| formula | space group | case | theory | result |
|---|---|---|---|---|
| Al1 Au2 Ga1 Sr1 | #119 | with the lattice vectors of SrPt2GaAl | GGA-PBEsol | density of states within about 0.2 eV of the Fermi energy 0.469 states/eV per atom |
| Li1 Mg1 Pt1 Sb1 | #216 | - | rMS-RPBEl | density of states within about 0.2 eV of the Fermi energy 0.120 states/eV per atom |
| Al5 Fe1 Re4 | #123 | - | MN15-L | density of states within about 0.2 eV of the Fermi energy 0.975 states/eV per atom |
| Al3 Ni1 Pt2 | #115 | under 12 GPa pressure | r2SCAN meta-GGA | density of states within about 0.2 eV of the Fermi energy 0.446 states/eV per atom |
| B3 C2 Gd2 | #65 | under uniaxial strain of +1.5% in the [001] direction | HSEsol | density of states within about 0.2 eV of the Fermi energy 0.218 states/eV per atom; spin polarisation of the electronic states near the Fermi level 10.70 %; largest atomic spin magnetic moment 7.064 Bohr magnetons |
| Ir4AgCu | Amm2 | - | r²SCAN+SOC | density of states within about 0.2 eV of the Fermi energy 1.114 states/eV per atom |
| Sc2FeAlC | P4/mmm | at 12 GPa | GGA-PBEsol | density of states within about 0.2 eV of the Fermi energy 0.511 states/eV per atom |
| Hf1 U2 | #191 | - | GGA-PBEsol | density of states within about 0.2 eV of the Fermi energy 1.760 states/eV per atom; average Fermi velocity 2.097 10⁵ m/s |
| BiInSb2Te6 | Imm2 | +2.4% shear strain between [001] and [010] | r2SCAN meta-GGA | density of states within about 0.2 eV of the Fermi energy 0.439 states/eV per atom; strain energy 0.055 meV atom⁻¹; shear stress component 0.048 GPa |
| RhCu7 | P-6m2 | at 10 GPa | DFT-LDA | density of states within about 0.2 eV of the Fermi energy 0.384 states/eV per atom |
| Hg1 Se1 Te1 Zn1 | #31 | under uniaxial strain of +1% in the [100] direction | MS-B86bl | density of states within about 0.2 eV of the Fermi energy 0.021 states/eV per atom |
| In1 Ni2 Pd1 | #119 | - | WC | density of states within about 0.2 eV of the Fermi energy 1.258 states/eV per atom; average Fermi velocity 2.126 10⁵ m/s |